Calculations on gallium aluminum antimonide (GaAl₅Sb₆) in P31m with r²SCAN yield a ρ of 4.41 g/cm³ and a crystal binding energy relative to isolated atoms of 3.26 eV atom⁻¹.
Calculations on lanthanum manganese silicide (LaMnSi) in P4/nmm with r²SCAN yield a shear modulus μ of 41 GPa and a Young's modulus of 100 GPa.
With r2SCAN+rVV10, we obtain for Cu₄Al₂₀TeS₃₁ in R3m a V/N of 17.7 Å3/atom.
With RPBE, we obtain for the (0001) surface of RuPt8 in P-31m a DFT (RPBE) adsorption energy for H* of -0.21 eV, a DFT (RPBE) adsorption energy for O* of 1.74 eV and a DFT-RPBE ΔΔE_ads(H − O) of -1.95 eV.
Calculations on B₁₅AsN₁₆ in C2/m with HSE06+D3 yield a V/N of 10.1 Å3/atom.
Calculations on RbCu2TaTe2Se2 in Ama2 with r2SCAN+rVV10 yield a ρ of 5.90 g/cm³, an E_compound − E_competing phases of 18 meV per atom and a crystal binding energy relative to isolated atoms of 4.14 eV atom⁻¹.
With r2SCAN+rVV10, we obtain for the (0 1 0) face of cesium lanthanum tin telluride (CsLa₃SnTe₃) in Pmmn a surface energy σ of 0.43 J m-2.
Calculations on rhenium technetium carbide (Re₃TcC₂) in Pmc2₁ (rich: C) with r²SCAN yield a surface energy γ of the lowest-energy face in its most stable termination at the carbon-rich limit of 3.63 J m-2.